K2BaCd2Te4 (C2/m) by r2SCAN+rVV10 shifted to the HSE06 gap -> n<sub>∞</sub> 2.40, ion-clamped dielectric constant 5.76, n at 589 nm 2.71, zero-frequency electronic birefringence Δn(0) 0.092, birefringence value (Δn) at λ = 589 nm 0.223, direct absorption edge (α = 1 μm⁻¹) 2.19 eV
TlBa2O3Br (P4/nmm) by r2SCAN shifted to the HSE06 gap -> n<sub>∞</sub> 2.10, ion-clamped dielectric constant 4.41, n at 589 nm 2.28, zero-frequency electronic birefringence Δn(0) 0.044, birefringence value (Δn) at λ = 589 nm 0.020, direct absorption edge (α = 1 μm⁻¹) 2.25 eV
bixbyite gallium sesquioxide by r2SCAN shifted to the HSE06 gap -> n<sub>∞</sub> 1.90, ion-clamped dielectric constant 3.63, n at 589 nm 1.93, reciprocal dispersive power 47, direct absorption edge (α = 1 μm⁻¹) 4.88 eV, computed onset–gap separation (E<sub>onset</sub> − E<sub>gap</sub>) 0.55 eV; vs experiment: Ga2O3 (β, C2/m): refractive index = 1.95 (at 589 nm), electronic permittivity = 3.57
MgNa<sub>2</sub>O<sub>2</sub> (P2<sub>1</sub>/c) by r2SCAN shifted to the HSE06 gap -> n<sub>∞</sub> 1.62, ion-clamped dielectric constant 2.61, n at 589 nm 1.65, zero-frequency electronic birefringence Δn(0) 0.011, birefringence value (Δn) at λ = 589 nm 0.012, reciprocal dispersive power 25
Pu<sub>3</sub>BaRb<sub>4</sub>O<sub>12</sub> (Im-3m) by r2SCAN shifted to the HSE06 gap -> n<sub>∞</sub> 2.23, ion-clamped dielectric constant 4.96, n at 589 nm 3.05, direct absorption edge (α = 1 μm⁻¹) 2.14 eV, computed onset–gap separation (E<sub>onset</sub> − E<sub>gap</sub>) 0.21 eV, direct absorption edge (α = 10 μm⁻¹) 2.17 eV
Rb6BaCl8 (Fm-3m) by r2SCAN+rVV10 shifted to the HSE06 gap -> n<sub>∞</sub> 1.53, ion-clamped dielectric constant 2.35, n at 589 nm 1.55, reciprocal dispersive power 49, direct absorption edge (α = 1 μm⁻¹) 6.47 eV, computed onset–gap separation (E<sub>onset</sub> − E<sub>gap</sub>) 0.01 eV
strontium monoaluminate (Ama2) by r2SCAN shifted to the HSE06 gap -> n<sub>∞</sub> 1.63, ion-clamped dielectric constant 2.66, n at 589 nm 1.65, zero-frequency electronic birefringence Δn(0) 0.008, birefringence value (Δn) at λ = 589 nm 0.008, reciprocal dispersive power 59; vs experiment: SrAl2O4 (P21): refractive index = 1.663 (at 589 nm, greatest principal value)
ordered BaSe<sub>0.8</sub>S<sub>0.2</sub> (Immm) by r2SCAN+rVV10 shifted to the HSE06 gap -> n<sub>∞</sub> 2.17, ion-clamped dielectric constant 4.73, n at 589 nm 2.30, zero-frequency electronic birefringence Δn(0) 0.001, birefringence value (Δn) at λ = 589 nm 0.001, reciprocal dispersive power 11
CrGdSeO<sub>6</sub> (P-31c) by r2SCAN+U shifted to the HSE06 gap -> n<sub>∞</sub> 2.01, ion-clamped dielectric constant 4.03, n at 589 nm 2.05, zero-frequency electronic birefringence Δn(0) 0.091, birefringence value (Δn) at λ = 589 nm 0.107, reciprocal dispersive power 32
RuMnRbCl<sub>6</sub> (P312) by r2SCAN+U+rVV10 shifted to the HSE06 gap -> n<sub>∞</sub> 1.81, ion-clamped dielectric constant 3.26, n at 589 nm 1.92, zero-frequency electronic birefringence Δn(0) 0.072, birefringence value (Δn) at λ = 589 nm 0.253, direct absorption edge (α = 1 μm⁻¹) 2.03 eV
TmYO<sub>4</sub>H<sub>2</sub> (Pm) by r2SCAN shifted to the HSE06 gap -> n<sub>∞</sub> 1.83, ion-clamped dielectric constant 3.33, n at 589 nm 1.85, zero-frequency electronic birefringence Δn(0) 0.048, birefringence value (Δn) at λ = 589 nm 0.049, reciprocal dispersive power 53
LaNiPoO6 (C2) by r2SCAN+U shifted to the HSE06 gap -> n<sub>∞</sub> 2.15, ion-clamped dielectric constant 4.64, n at 589 nm 2.27, zero-frequency electronic birefringence Δn(0) 0.205, birefringence value (Δn) at λ = 589 nm 0.257, direct absorption edge (α = 1 μm⁻¹) 2.67 eV